Computed values

crystal, theory, HSE06 bulk modulus [GPa], shear modulus (HSE06) [GPa], Young's modulus E from the HSE06 hybrid functional [GPa]
double perovskite Nd2ZnTiO6, hybrid DFT (HSE06), 175, 76, 200